Calculated properties

Within rev-vdW-DF2, an ordered monolayer of the phosphonic acid C12H27O3P (R-PO(OH)2 → RPO3H* + ½ H2, R = dodecyl) on bare Co(0001) substrate (packing density 3.17 molecules/nm², 1 per supercell) (remark: not checked against measurements) is found to have a ΔE_rxn per molecule (vs uncoated surface + gas, negative if favourable) of -2.58 eV, a monolayer formation energy per unit area from the uncoated surface and the gas (negative if favourable) of -8.2 eV/nm² and a work function of the surface without the monolayer of 5.22 eV.
An In atom (bonded to 5 O and 1 H; to 6 O without the defect; 1.88 Å from the defect) at interstitial H (charge -1; as H on metal; nearest metals Ga at 1.7 Å, In at 1.9 Å, Zn at 2.7 Å, In at 3.1 Å and Zn at 3.2 Å) in non-crystalline In–Ga–Zn oxide with [In]:[Ga]:[Zn] = 1:1:2 was studied in r2SCAN (remark: not checked against measurements; a learned potential made the glass; usually not the lowest form at this charge; without the cell's charged background, about 0.2 eV higher per unit of positive charge; with the core hole its sign may differ), where its initial-state chemical shift of the In 1s binding energy from its mean in the defect-free film equals 0.21 eV and its initial-state contribution to the In 1s binding energy shift, referenced to the same atom with no defect present equals 0.59 eV.
Within r2SCAN, a Si dangling bond (backed by three Si, a model of the Pb1 centre) with P in place of the Si near the interface of SiO2 on Si(001) (0.7 Å into the Si from interface 2) (remark: one site in one model; not checked against measurements) is found to have a passivation reaction energy (negative if exothermic) exchanging atoms with black P and Si (Fermi level at mid-gap of Si) of -1.42 eV.
Al(CH3O)Cl2* → Al(CH3O)Cl* + Cl* on the Al-terminated Al3Ta(110) surface was studied in rev-vdW-DF2 (remark: this method puts whole depositions too far uphill), where its reaction energy for separately adsorbed reactants and products equals 0.58 eV.
Within r2SCAN+SOC + Boltzmann transport with a constant mean free path, Nb3S6Sn (P6_3/mcm, hexagonal) (r2SCAN-relaxed structure) (remark: not checked against measurements) is found to have a Δρ⊥/ρ0 (orbital, averaged over three axes, Bλ = 100 T·nm) of 3.2 %, a Δρ⊥/ρ0 (orbital, averaged over three axes, Bλ = 1000 T·nm) of 85 %, an orbital contribution to the longitudinal magnetoresistance at Bλ = 100 T nm, averaged over x, y and z of 0.072 % and an orbital contribution to the longitudinal magnetoresistance at Bλ = 1000 T nm, averaged over x, y and z of 0.51 %.
Within harmonic transition-state theory on r2SCAN+rVV10//rev-vdW-DF2, CH3C(CH3)O* -> CH3CCH3* + O* on γ-TiAl(110) with Al termination (remark: the same calculation in rev-vdW-DF2 missed its lab check on barriers; a lower minimum than the products' lies just after the saddle; the slab's lower magnetic state isn't used) is found to have a log10 of the reverse rate constant in s⁻¹ at 300 °C, per site at unit coverages of 3.8.
Within PBEsol on r2SCAN geometries, the coherent (111) twin boundary with cations at the boundary plane in HfN (Fm-3m, cubic) (remark: not checked against measurements) is found to have a planar fault energy of 23.5 mJ/m².
The complex formed by Zr-site Mg and an interstitial H atom in monoclinic O2Zr (most stable configuration of each charge state) was studied in r2SCAN (remark: the pair may not be bound; not checked against measurements), where its lowest principal elastic dipole moment at charge -3 and EF = Ev (positive sign: defect expands the lattice) equals -1.8 eV, its intermediate principal value of the elastic dipole tensor (positive = expansive) for charge state -3, Fermi level at the VBM equals 3.4 eV and its maximum principal elastic dipole, charge -3, EF − E_VBM = 0 (positive for expansion) equals 16.9 eV.